DFT results

At the GGA-PBEsol level, InAl₄PAs₄ [Imm2] shows a Hill shear modulus of 37.09 GPa, a modulus of elasticity (Hill average) of 94.85 GPa, a Hill-averaged Poisson ratio of 0.279, a HV (empirical estimate) of 5.600 GPa and a longitudinal wave velocity of the polycrystalline aggregate of 5.543 km s⁻¹. According to MACE-MPA-0 (machine-learned potential), Ir₇Ni₂ intermetallic [P3̄1m] has a Hill shear modulus of 173.8 GPa, a modulus of elasticity (Hill average) of 447.9 GPa, a C11 of 634.8 GPa, a C12 of 248.6 GPa, a C13 of 208.3 GPa and a C33 of 583.9 GPa. At the HISS level, TiRu₃ intermetallic [Pm3̄m] (remark: doubtful) shows a Hill shear modulus of 126.4 GPa, a Hill-averaged Poisson ratio of 0.314, a longitudinal wave velocity of the polycrystalline aggregate of 6.600 km s⁻¹, a vt (polycrystal) of 3.436 km s⁻¹ and an elastic Debye temperature θD of 479.4 K. At the MACE-MPA-0 (machine-learned potential) level, Pb5STe4 [Imm2] shows a Hill shear modulus of 17.81 GPa, a modulus of elasticity (Hill average) of 45.58 GPa, a Hill-averaged Poisson ratio of 0.280, a longitudinal wave velocity of the polycrystalline aggregate of 2.758 km s⁻¹, a vt (polycrystal) of 1.525 km s⁻¹ and an elastic Debye temperature θD of 155.8 K. At the EAM (force field) level, Co₂Pt₆Ni intermetallic [Fmmm] shows a Hill shear modulus of 69.80 GPa, a modulus of elasticity (Hill average) of 191.5 GPa, a Hill-averaged Poisson ratio of 0.372, a longitudinal wave velocity of the polycrystalline aggregate of 4.317 km s⁻¹, a vt (polycrystal) of 1.951 km s⁻¹ and an elastic Debye temperature θD of 274.7 K. According to PET-OMat-S (machine-learned potential), the indium molybdenum oxide In₆MoO₁₂ [R3̄] has a Hill shear modulus of 59.42 GPa, a modulus of elasticity (Hill average) of 157.0 GPa, a C11 of 213.9 GPa, a C12 of 105.8 GPa, a C13 of 108.8 GPa and a C33 of 245.2 GPa. At the SevenNet-0 (machine-learned potential) level, TaAg8 [I4/mmm] shows a Hill shear modulus of 18.81 GPa, a modulus of elasticity (Hill average) of 53.06 GPa, a C11 of 125.6 GPa, a C12 of 83.14 GPa, a C13 of 91.27 GPa and a C33 of 108.0 GPa. At the PET-OMat-S (machine-learned potential) level, BaPtCdGa₂ intermetallic [I4̄m2] shows a Hill shear modulus of 11.99 GPa, a modulus of elasticity (Hill average) of 33.20 GPa, a C11 of 79.51 GPa, a C12 of 24.85 GPa, a C13 of 42.59 GPa and a C33 of 52.83 GPa. According to SevenNet-l3i5 (machine-learned potential), SnGe4S2Te3 [Cm] has a Hill shear modulus of 12.47 GPa, a modulus of elasticity (Hill average) of 32.74 GPa, a Hill-averaged Poisson ratio of 0.313, a longitudinal wave velocity of the polycrystalline aggregate of 2.930 km s⁻¹, a vt (polycrystal) of 1.528 km s⁻¹ and an elastic Debye temperature θD of 170.5 K. According to SevenNet-0 (machine-learned potential), Ba₂LiO₂F [R3̄m] has a Hill shear modulus of 11.84 GPa, a modulus of elasticity (Hill average) of 32.72 GPa, a C11 of 67.07 GPa, a C12 of 41.99 GPa, a C13 of 32.26 GPa and a C33 of 69.75 GPa. At the PET-OMat-S (machine-learned potential) level, Ru₃Ni₃GeSi₅ [P4mm] shows a Hill shear modulus of 62.30 GPa, a modulus of elasticity (Hill average) of 168.0 GPa, a C11 of 218.9 GPa, a C12 of 194.2 GPa, a C13 of 128.1 GPa and a C33 of 320.9 GPa. According to MACE-MPA-0 (machine-learned potential), SnTe3 [P4/mmm] has a Hill shear modulus of 14.50 GPa, a modulus of elasticity (Hill average) of 38.52 GPa, a C11 of 57.63 GPa, a C12 of 47.13 GPa, a C13 of 7.48 GPa and a C33 of 96.19 GPa. According to PET-MAD-S 1.6 (machine-learned potential), the cesium indium bismuth sulfide Cs₂In₂Bi₂S [I4/mmm] has a Hill shear modulus of 6.05 GPa, a modulus of elasticity (Hill average) of 16.08 GPa, a C11 of 49.68 GPa, a C12 of 14.78 GPa, a C13 of 6.66 GPa and a C33 of 14.21 GPa. At the PET-OMat-S (machine-learned potential) level, KZnSbBr2Cl4 [C2] shows a Hill shear modulus of 5.13 GPa, a modulus of elasticity (Hill average) of 13.79 GPa, a Hill-averaged Poisson ratio of 0.343, a longitudinal wave velocity of the polycrystalline aggregate of 2.665 km s⁻¹, a vt (polycrystal) of 1.303 km s⁻¹ and an elastic Debye temperature θD of 136.9 K. According to MACE-MPA-0+D3(BJ) (machine-learned potential), Sb₆S₂Te₇ [C2/m] has a Hill shear modulus of 16.13 GPa, a modulus of elasticity (Hill average) of 41.92 GPa, a Hill-averaged Poisson ratio of 0.299, a longitudinal wave velocity of the polycrystalline aggregate of 2.993 km s⁻¹, a vt (polycrystal) of 1.602 km s⁻¹ and an elastic Debye temperature θD of 171.9 K. At the MACE-MPA-0 (machine-learned potential) level, In₄AlP₃Bi₂ [I4̄m2] shows a Hill shear modulus of 20.54 GPa, a modulus of elasticity (Hill average) of 54.82 GPa, a C11 of 82.66 GPa, a C12 of 33.86 GPa, a C13 of 46.88 GPa and a C33 of 77.54 GPa. At the PET-OMAD-S (machine-learned potential) level, the niobium zirconium tungsten carbide NbZrW₂C₄ [P2/m] (at the lattice parameters of HfZrW₂C₄) shows a Hill shear modulus of 144.2 GPa, a modulus of elasticity (Hill average) of 367.5 GPa, a Hill-averaged Poisson ratio of 0.275, a longitudinal wave velocity of the polycrystalline aggregate of 6.455 km s⁻¹, a vt (polycrystal) of 3.598 km s⁻¹ and an elastic Debye temperature θD of 533.4 K. According to PET-OMAD-S (machine-learned potential), Ag₂C₃S₃ [P1̄] has a Hill shear modulus of 13.39 GPa, a modulus of elasticity (Hill average) of 35.32 GPa, a Hill-averaged Poisson ratio of 0.319, a longitudinal wave velocity of the polycrystalline aggregate of 3.477 km s⁻¹, a vt (polycrystal) of 1.792 km s⁻¹ and an elastic Debye temperature θD of 230.9 K. According to PET-OMat-S (machine-learned potential), MnPd₃Ni₄ intermetallic [I4/mmm] has a Hill shear modulus of 71.74 GPa, a modulus of elasticity (Hill average) of 187.0 GPa, a C11 of 225.9 GPa, a C12 of 130.1 GPa, a C13 of 130.4 GPa and a C33 of 196.2 GPa. According to MACE-MPA-0 (machine-learned potential), B4N2PAs [P3m1] has a Hill shear modulus of 87.58 GPa, a modulus of elasticity (Hill average) of 228.0 GPa, a C11 of 291.5 GPa, a C12 of 124.0 GPa, a C13 of 124.4 GPa and a C33 of 418.3 GPa. At the SevenNet-0 (machine-learned potential) level, Ni7Al [Fm-3m] shows a Hill shear modulus of 79.45 GPa, a modulus of elasticity (Hill average) of 209.6 GPa, a C11 of 250.5 GPa, a C12 of 163.9 GPa, a C44 of 119.3 GPa and a Hill-averaged Poisson ratio of 0.319. At the PET-MAD-S 1.6+D3(BJ) (machine-learned potential) level, CaBaP2Te3Se3 [P1] shows a Hill shear modulus of 8.94 GPa, a modulus of elasticity (Hill average) of 24.07 GPa and a Hill-averaged Poisson ratio of 0.345. According to MACE-MPA-0 (machine-learned potential), CaSiSe₃ [Pm3̄m] has a Hill shear modulus of 11.59 GPa, a modulus of elasticity (Hill average) of 32.09 GPa, a C11 of 83.16 GPa, a C12 of 28.12 GPa, a C44 of 5.91 GPa and a Hill-averaged Poisson ratio of 0.385. According to PET-OMAD-S (machine-learned potential), the strontium calcium vanadium oxide SrCaV₂O₇ [C2] has a Hill shear modulus of 25.50 GPa, a modulus of elasticity (Hill average) of 68.01 GPa, a Hill-averaged Poisson ratio of 0.334, a longitudinal wave velocity of the polycrystalline aggregate of 5.506 km s⁻¹, a vt (polycrystal) of 2.752 km s⁻¹ and an elastic Debye temperature θD of 370.1 K. According to MACE-MPA-0 (machine-learned potential), Au₄Cu₃Hg intermetallic [I4/mmm] (at the lattice parameters of Au₄Cu₃Zn) has a Hill shear modulus of 24.61 GPa, a modulus of elasticity (Hill average) of 70.40 GPa, a C11 of 212.2 GPa, a C12 of 122.0 GPa, a C13 of 172.2 GPa and a C33 of 187.1 GPa. According to PET-OMat-S (machine-learned potential), the strontium magnesium selenide Sr₂MgSe₃ [Immm] has a Hill shear modulus of 25.78 GPa, a modulus of elasticity (Hill average) of 64.81 GPa, a Hill-averaged Poisson ratio of 0.257, a longitudinal wave velocity of the polycrystalline aggregate of 4.267 km s⁻¹, a vt (polycrystal) of 2.439 km s⁻¹ and an elastic Debye temperature θD of 266.1 K. At the PET-MAD-S 1.6 (machine-learned potential) level, the barium lead arsenide BaPbAs [P2₁/m] shows a Hill shear modulus of 15.85 GPa, a modulus of elasticity (Hill average) of 40.77 GPa, a Hill-averaged Poisson ratio of 0.286, a longitudinal wave velocity of the polycrystalline aggregate of 2.803 km s⁻¹, a vt (polycrystal) of 1.534 km s⁻¹ and an elastic Debye temperature θD of 156.5 K. According to BEEF-vdW, the magnesium scandium nitride Mg₂ScN [R3̄m] has a Hill shear modulus of 27.45 GPa, a modulus of elasticity (Hill average) of 71.61 GPa, a C11 of 149.3 GPa, a C12 of 39.95 GPa, a C13 of 23.54 GPa and a C33 of 94.55 GPa. At the PET-OMat-S (machine-learned potential) level, Sc₂CrPd₉ intermetallic [P4/mmm] shows a Hill shear modulus of 59.39 GPa, a modulus of elasticity (Hill average) of 155.5 GPa, a C11 of 180.6 GPa, a C12 of 115.2 GPa, a C13 of 111.4 GPa and a C33 of 183.7 GPa. According to GGA-PBEsol, CaAl₂Bi₂ intermetallic [P6₃/mmc] (at the lattice parameters of CaIn₂Bi₂) has a Hill shear modulus of 18.61 GPa, a modulus of elasticity (Hill average) of 44.30 GPa, a C11 of 51.86 GPa, a C12 of 12.04 GPa, a C13 of 10.37 GPa and a C33 of 45.89 GPa. According to GGA-PBEsol, PbHSeBr [P63mc] has a Hill shear modulus of 3.90 GPa, a modulus of elasticity (Hill average) of 10.83 GPa, a C11 of 28.45 GPa, a C12 of 25.91 GPa and a C13 of 6.17 GPa. At the PET-OMat-S (machine-learned potential) level, VTi₂SiC₄ [P3m1] shows a Hill shear modulus of 64.16 GPa, a modulus of elasticity (Hill average) of 171.5 GPa, a C11 of 278.1 GPa, a C12 of 128.0 GPa, a C13 of 134.0 GPa and a C33 of 229.7 GPa.